Computed values

Ca3IrAl3Si2 (P-62m, #189) / DFT (PBEsol) / lowest ω_opt(Γ) (< 0 if imaginary) 114.4 cm-1